Simulation summary

We ran r2SCAN meta-GGA on VMo2Si6 (space group C222) and found that its enthalpy of formation is -0.45 eV per atom.
Measurements on Cs2WBr6 (Fm-3m) find a formation enthalpy of -1132 kJ/mol (single crystal, 298 K). When vacancy-ordered double perovskite Cs2WBr6 (space group Fm-3m) is calculated with GGA-PBE, the enthalpy of formation is -1.12 eV per atom.
We ran r²SCAN+rVV10 on Ni2TaTe3 (space group P2_1/m, no. 11) and found that its enthalpy of formation is -0.38 eV per atom.
When RbC8I (space group Imm2, no. 44) is calculated with rev-vdW-DF2, the enthalpy of formation is -0.25 eV per atom.
When Tl2GeBr6 (space group Fm-3m, no. 225) is calculated with HSE06+D3, the enthalpy of formation is -0.75 eV per atom.
When AlYO3 (perovskite, Pnma) is measured, the formation enthalpy is -1813.4 kJ/mol (298 K). When AlYO3 (space group Pmc2_1, no. 26) is calculated with r2SCAN meta-GGA, the enthalpy of formation is -3.57 eV per atom.
We ran r²SCANh on NaScS2 (space group R-3m) and found that its enthalpy of formation is -2.06 eV per atom.
We ran r²SCAN+rVV10 on Cu2Na3Te3 (space group C2/m, no. 12) and found that its enthalpy of formation is -0.62 eV per atom.
When P2S8 (space group C2/c, no. 15) is calculated with r²SCAN+D4, the enthalpy of formation is -0.07 eV per atom.
We ran r²SCAN+rVV10 on Ba2TlPb5 (space group Amm2) (no spin) and found that its enthalpy of formation is -0.49 eV per atom.
When Pb4SrS5 (space group R-3m, no. 166) is calculated with r²SCAN+rVV10, the enthalpy of formation is -1.03 eV per atom.
When La2Pt4InPb (space group P-3m1) is calculated with r2SCAN meta-GGA, the enthalpy of formation is -0.93 eV per atom.